Computed values

crystal	space group	case	theory	result
orthorhombic Al₂NiSc	Cmcm	(021) facet, nonmagnetic calculation	r²SCAN	E_surf 1.83 J m-2
rhombohedral AcFrPo₂	R3̄m	-	r2SCAN+rVV10	ΔEf -1.49 eV atom⁻¹